DFT results

monoclinic Ti₄NbN₅ (C2/m), biaxially strained by +0.75% in the (100) plane
functional: optB88-vdW
electronic density of states near the Fermi level (within about 0.2 eV): 0.446 states/eV per atom

layered α-LiAlO₂, biaxially strained by +1.5% in the (0001) plane
functional: PBEsol+D3(BJ)
electron effective mass: 0.51 m_e

triclinic LiH₄CoO₄ (P1̄)
functional: r²SCAN+rVV10
remark: doubtful: it includes the strain energy of another functional's geometry
formation enthalpy: -1.34 eV atom⁻¹

hexagonal VMnAlC (P6̄m2)
functional: r2SCAN meta-GGA
electronic density of states near the Fermi level (within about 0.4 eV): 0.452 states/eV per atom
spin polarization P close to the Fermi level: -12.08 %
max. atomic spin moment m_s: 2.559 μB

Sn2GeSi2 (R3m), +2% biaxial strain in the (0001) plane, other dimensions held
functional: PET-MAD-S 1.6 (machine-learned potential)
strain energy per atom: 8.779 meV atom⁻¹
mean in-plane normal stress in the tension-positive convention: 2.565 GPa

tetragonal In₂GaAs₂Sb (I4mm)
functional: PW91
theoretical bandgap: 0.00 eV

NaCl-type MgTe, +2% axial strain along [111] at fixed cross-section
functional: r²SCAN+D3(BJ)+SOC
strain energy per atom: 3.098 meV atom⁻¹
uniaxial stress (tension positive): 1.906 GPa

trigonal ScB₅N₆ (P3m1)
functional: MACE-MPA-0 (machine-learned potential)
second-order elastic constant C11: 577.0 GPa
second-order elastic constant C12: 151.5 GPa
second-order elastic constant C13: 143.3 GPa
second-order elastic constant C33: 608.6 GPa
second-order elastic constant C44: -192.1 GPa